yttrium aluminum germanide YAl<sub>2</sub>Ge<sub>2</sub> [P-3m1] | DFT (PBE) | formation enthalpy: -0.42 eV/atom